Computed values

compound  space group  case  theory  remark  result
α-cristobalite SiO2(101) with 4.9 single silanols per nm²  -  Ti atom (in C12H33N4Ti; bonded to 4 N, and to O of the surface) of reacted Ti(NEtMe)4 (turned into C12H33N4Ti (with H from the slab, on O)), coverage 0.61 per nm²  PBEsol ΔSCF on r²SCAN+rVV10 geometries  not checked against measurements; other products may be lower; less sure for a transition metal in a compound  core-level Ti 2p3/2 binding-energy shift (relative to Ti bonded to 4 N in gaseous Ti(NEtMe)4) 0.89 eV
surface reaction CH$_{3}$(ads) + O(ads) → CH$_{2}$(ads) + OH(ads) on Ru(10-11)  -  -  optB88-vdW//rev-vdW-DF2  the same calculation in rev-vdW-DF2 missed its lab check  activation barrier with respect to the separately adsorbed reactants 1.40 eV
amorphous Ta$_{2}$O$_{5}$ with 4.7 OH per 100 Å² of surface  -  reaction O-H* + Ru(EtCp)2 → O-Ru(EtCp)* + EtCpH (Ru(EtCp)2 = bis(ethylcyclopentadienyl)ruthenium) at a full inhibitor layer of trimethoxy(propyl)silane (bound by Si(nPr)(OMe)3 + H* → SiC5H13O2* + CH4O; 1.6 per nm²), supercell area 1.27 nm², p$_{gas}$ = 10 Pa  transition-state theory on r²SCAN+rVV10  not checked against measurements; an unconfirmed saddle; one patch of a glass that a learned potential made; the separated products may be too high; the slab has a lower form; with estimated vibrations  common logarithm of the net per-site reaction rate in s⁻¹ at 150 °C, competition from other reactions ignored -14.6; common logarithm of the net per-site reaction rate in s⁻¹ at 250 °C, competition from other reactions ignored -11.0; common logarithm of the net per-site reaction rate in s⁻¹ at 350 °C, competition from other reactions ignored -9.0
amorphous Si$_{3}$N$_{4}$ film surface with NH$_{2}$ and NH site densities of 4.3 and 4.3 nm⁻², respectively  -  reaction N-H* + SiHCl3 → N-SiHCl2* + HCl, surface cell area 1.16 nm²  ωB97M-V//r²SCAN+rVV10 with a CCSD(T) cluster correction  not checked against measurements; its edge-sharing tetrahedra may be unusually reactive; one patch of a glass that a learned potential made; the slab has a lower form  reaction energy between isolated reactants and isolated products -0.23 eV
bare Mo(110)  -  reaction Hf(NMe2)4 → C8H23HfN4* + H* (by C-H scission; Hf(NMe2)4 = tetrakis(dimethylamido)hafnium) at a full inhibitor layer of acetic acid (bound by AcOH → C2H3O* + O* + ½ H2; 3.9 per nm²), less one molecule per cell,, 1.54 nm² cell  optB88-vdW//r²SCAN+rVV10  not checked against measurements; an unconfirmed saddle  ΔE$_{TS}$ (vs. separated reactants) -1.28 eV; ΔE‡ (from the adsorbed state) 0.38 eV; transition-state energy difference between the inhibited and uninhibited surfaces (inhibited − uninhibited, each at its best site) 1.49 eV
solid In(C4H10NO)(Me)2 (C4H10NO has SMILES CNCCC[O-])  -  molecular crystal, space group P21, 2 formula units per primitive cell, hypothetical packing copied from the Ga analogue  rev-vdW-DF2  this method missed its lab check on differences between like compounds; the real compound may be bridged, and far less volatile; this functional's sublimation energies depend on the pseudopotentials  energy of sublimation in the static-lattice approximation 122.8 kJ/mol; Δ$_{sub}$H at 298 K 116.5 kJ/mol; intermolecular cohesive energy (molecules fixed in their crystal conformation) 133.8 kJ/mol; monomer relaxation energy E(optimized) − E(crystal geometry) -11.0 kJ/mol
Ga$_{2}$O$_{3}$  No. 12  beta gallium oxide type, a longest, b shortest, beta = 104 deg, stretched along [10-1] with all other strains free to relax  DFT-r2SCAN  this method missed its lab check; in r2SCAN an instability sets in before the peak  ideal tensile strength σ$_{ideal}$ at the first Cauchy stress maximum 15.5 GPa; normalised ideal strength σ$_{id}$/E 0.074
gas-phase reaction Mn(MeCp)(CO)3 + NH3 → Mn(NH2)(CO)3 + MeCpH  -  -  r²SCAN-D4//PBE0-D3(BJ)  not checked against measurements  ΔH(298 K) of reaction 239.5 kJ/mol
gaseous IrCl2Br⁻  -  doublet, anion of: bromodichloroiridium  r²SCAN-D4//ωB97X-D3(BJ)  a ground state's spin is unsure  E$_{elec}$(S = 3/2) − E$_{elec}$(S = 1/2) 0.09 eV
interstitial Si in amorphous WSi$_{2}$  -  optimized from starting points in the largest free-volume pockets, avg. over sites  RPBE on r²SCAN geometries  not checked against measurements; a learned potential made the glass  incorporation energy with respect to bulk Si 0.40 eV
monoclinic P21/c HfO$_{2}$ co-doped with Sc (3.12%) and Ta (3.12%) on the cation sublattice  -  0 GPa, Hf$_{30}$ScTaO$_{64}$ quasirandom supercell, single configuration  r²SCAN+rVV10  not checked against measurements  B$_{VRH}$ 191 GPa; modulus of rigidity (Hill average) 104 GPa
initially bare anatase TiO2(101), after replacing 0.9 O per nm² by 2 Cl each  -  1.16 nm² cell  rev-vdW-DF2//r²SCAN+rVV10  -  vacuum level offset between the modified and unmodified surfaces (modified minus unmodified), referenced to the bulk-like region of the slab 0.41 eV
isolated slab with 5 metal-atom layers built from bulk ferroelectric Pca21 Hf$_{0.5}$Zr$_{0.5}$O$_{2}$ in the (111) orientation  -  polar axis c, Hf and Zr in alternate planes, at +3% biaxial strain, with 1 × (OH⁻ added on the positive face and H⁺ added on the negative face) per 48 Å² cell  one-shot HSE06 on r²SCAN+rVV10 orbitals and geometries  not checked against measurements; sensitive to the arrangement of H  IE shift vs. bare film (from bulk E$_{v}$, avg. of both faces) -0.44 eV
In-Ga-Zn oxide (amorphous, 1:3:6 metal atomic ratio)  -  O atom (neighbours Ga at 1.81 Å (which has 4 O), Zn at 2.03 Å (5 O), Zn at 2.03 Å (5 O), In at 2.49 Å (6 O)), sample 4, generated by quenching, no defect introduced  HSE06 ΔSCF on r²SCAN geometries  not checked against measurements; a learned potential made the glass  ΔE$_{B}$(O 1s) with respect to the pristine-film O average -0.26 eV
amorphous Al2O3 with 7.2 OH per nm²  -  MoCl5 adsorbed on a full inhibitor layer of methanesulfonic acid (bound by MeSO3H + OH* → CH3SO3* + H2O; 3.6 per nm²), 1.11 nm² cell  r²SCAN+rVV10  one patch of a glass that a learned potential made; the slab has a lower form  shortest adsorbate–surface Cl–H distance (Cl of the adsorbate, H of the surface) 2.12 Å; shortest distance from the molecule's Mo to an inhibitor's O 2.11 Å; Mo height of the precursor above the pristine layer's top heavy atom 0.6 Å; net molecular charge in the adsorbed state (Bader partitioning) -0.11 e
wurtzite AlN  P63mc  Co on Al's site, neutral, 4 unpaired electrons, averaged over directions  HSE06 (partly with r²SCAN force constants) + T-matrix and Boltzmann transport  the same calculation in r2SCAN missed its lab check; leaves out scattering by the defect's spin or reorientation  lattice thermal conductivity (LTC) with 1 × 10^17 defects/cm^3 at T = 300 K 339 W/m·K; phonon thermal conductivity at 300 K and a defect density of 1 × 10¹⁸ cm⁻³ 333 W/m·K; lattice heat conductivity for 1 × 10¹⁹ defects per cubic centimeter at 300 K 291 W/m·K; κ$_{L}$ at 300 K with 1 × 10²⁰ defects/cm³ 175 W/m·K; κ$_{ph}$ (T = 300 K, n$_{def}$ = 1 × 10²¹ cm⁻³) 68.7 W/m·K
the reaction Nb(CH3O)5* + H* → Nb(CH3O)4* + CH3OH* on Si-terminated NbSi2(10-12)  -  -  RPBE//rev-vdW-DF2  the barrier may be far too high, as the path may not begin at the reactant's lowest pose  activation barrier with respect to the separately adsorbed reactants 1.34 eV
3-atom Ir cluster on bare bixbyite In2O3(111)  -  lowest-energy motif found, surface reactions not excluded  r²SCAN+rVV10  this method missed its lab check; it reacts with the surface, and a lower structure may well be missing  island binding energy per atom with respect to well-separated adatoms (> 0 if bound) 0.96 eV; E$_{f}$/atom, referenced to the bulk metal 2.19 eV; per-atom atomisation energy of the adsorbed cluster into gas-phase atoms, leaving the clean slab 5.39 eV
In-Ga-O in the amorphous phase (In:Ga at. ratio 1:2)  -  H atom (neighbours Ga at 2.04 Å (which has 4 O); nearest O at 2.29 and 2.36 Å) with the most spin in its sphere at interstitial H (charge 0; as H on metal; nearest metals Ga at 2.0 Å, Ga at 2.7 Å, Ga at 2.8 Å, Ga at 3.0 Å and Ga at 3.1 Å)  HSE06 on r²SCAN geometries  a learned potential made the glass; this form is never the stable one in HSE06  isotropic hyperfine constant A$_{iso}$ of ¹H 1276 MHz; principal hyperfine parameter A$_{ii}$ of ¹H (smallest in magnitude) 1270 MHz; middle eigenvalue of the ¹H hyperfine matrix (ordered by magnitude) 1273 MHz; largest-magnitude principal value of the ¹H hyperfine tensor 1286 MHz
Pd2Zn  Pnma  r2SCAN structure, axes b < a < c  r²SCAN+SOC  -  Fermi velocity averaged over the Fermi surface 7.27 ×10⁵ m/s
the gas-phase ion-pair formation e⁻ + SbCl2(NHMe) → SbCl2⁻ + NHMe⁺ (rearranged) + e⁻  -  -  CCSD(T)//ωB97X-D3(BJ)  not checked against measurements; a ground state's spin is unsure  thermodynamic threshold (T = 0 K) 6.76 eV
MgO  Fm-3m  B on Mg's site, charge +1, B relaxed off the site, no free-carrier scattering, 1e20 defects/cm³  HSE06 (partly with r²SCAN force constants) + T-matrix and Boltzmann transport  the same calculation in r2SCAN missed its lab check on dopants that give free carriers  phonon thermal conductivity at 300 K with the defect's mass mismatch but unchanged force constants 52.4 W/m·K
Al(Me-amd)Cl2(ads) → AlCl2(ads) + Me-amd(ads) on NiAl(110) (Al/Ni-terminated)  -  Me-amd: N,N'-dimethylacetamidinate  harmonic transition-state theory on r²SCAN+rVV10//rev-vdW-DF2  the same calculation in rev-vdW-DF2 missed its lab check on barriers  log10 k$_{fwd}$ (s⁻¹) at 200 °C 9.2; log10 k$_{fwd}$ (s⁻¹) at 300 °C 9.6; log10 k$_{fwd}$ (s⁻¹) at 400 °C 10.0; log10(k$_{rev}$/s⁻¹) at 300 °C, per site at unit coverages 12.0; log₁₀ of the surface reaction probability per collision from the gas phase at 300 °C 0.0
isolated neutral Al–In atom pair  -  lowest state found, φ defined by V(r) = (Z_1Z_2e²/4πε_0r)φ(r)  scalar-relativistic r²SCAN  not checked against measurements  Coulomb screening function at an internuclear distance of 1.8 Å 0.000687; Coulomb screening function at an internuclear distance of 2 Å 0.000138; Coulomb screening function at an internuclear distance of 2.2 Å -0.000181; Coulomb screening function at an internuclear distance of 2.4 Å -0.000346
O-vacancy defect near the interface of an amorphous SiO$_{2}$ film on amorphous InGaZnO$_{4}$  -  2.2 Å into the amorphous InGaZnO4 from interface 2, total charge 0, reaction: the O vacancy + H2 → 2 H on its cations  DFT-r2SCAN  one path at one site in one model; an end point may not be fully relaxed; the products have a lower arrangement; only H's modes are counted; not checked against measurements  ΔZPE of the forward barrier for H -0.108 eV; zero-point energy correction to the forward activation energy, with deuterium -0.076 eV; zero-point energy correction to the reverse barrier for hydrogen -0.069 eV; ZPE correction to the reverse activation energy (D) -0.049 eV; zero-point energy contribution to ΔE of reaction, with hydrogen -0.039 eV; ΔE$_{ZPE}$ (reaction, D) -0.027 eV
Hf$_{3}$Sb  No. 82  geometry optimized at the r²SCAN level  r²SCAN+SOC  -  G/A (ballistic) across (001) 0.206 ×10¹⁵ S/m²; G/A (ballistic) across (100) 0.130 ×10¹⁵ S/m²; G/A (ballistic) across (110) 0.134 ×10¹⁵ S/m²; G/A (ballistic) across (101) 0.197 ×10¹⁵ S/m²; G/A (ballistic) across (111) 0.191 ×10¹⁵ S/m²
sinoite (Si$_{2}$N$_{2}$O)  -  substitutional copper impurity at the silicon site, charge 0, spin 3/2, about C1 symmetry, nucleus: O with 1 Si at 1.60 Å and 1 Cu at 1.81 Å, 1.81 Å from the atom with the most spin  r²SCAN on HSE06 geometries  -  ¹⁷O nuclear quadrupole coupling e²Qq/h -3.55 MHz; Voronoi spin population of the atom 0.224 electrons
B at the coincidence interface of Ir(111) with O-terminated α-quartz SiO2(0001)  -  one solute atom per 0.83 nm², matched at 13:4 surface cells, rotated by 13.9°, SiO2 strained by -0.4% and -0.4%  RPBE  the same calculation in r2SCAN missed its lab check; an idealized interface, with no sites tried inside the SiO2; the partner has distorted; a lower, rearranged form isn't counted; the fracture surfaces are metastable; the bare oxygen-rich face may have a lower form  Rice-Wang change in work of separation per solute atom, solute on the Ir fracture surface (negative if embrittling) 1.83 eV
clean Ge(100)-p(2×2) with buckled dimers  -  SiH2Cl2 adsorbed, surface cell area 1.28 nm²  optB88-vdW//r²SCAN+rVV10  not checked against measurements  molecular ΔE$_{ads}$ (negative for binding) -0.49 eV
(100) silicon substrate, originally bare with buckled dimers in a p(2×2) pattern, that has taken up 3.4 × 10¹⁴ HCl/cm²  -  recoil ejection of SiCl from the surface, 10.13 eV center-of-mass recoil of SiCl along the outward normal, with its Si atom 1.95 Å below the highest atom and 3 Si-Si bonds to the substrate, cell area 1.18 nm², T = 0 K, one trajectory  r²SCAN molecular dynamics  -  F$_{restoring}$ on SiCl at t = 111.53 fs 0.67 eV/Å; F$_{restoring}$ on SiCl at t = 142.33 fs 0.29 eV/Å
gas-phase reaction BCl2(OMe) → BCl2 + OMe  -  -  r²SCAN-D4//PBE0-D3(BJ)  not checked against measurements  bond dissociation enthalpy, ΔH_298 528.4 kJ/mol
gas-phase dissociation AsH2(NMe2) → AsH(NMe2) + H  -  -  PBE0-D3(BJ)//ωB97X-D3(BJ)  not checked against measurements  bond dissociation energy at 0 K 2.73 eV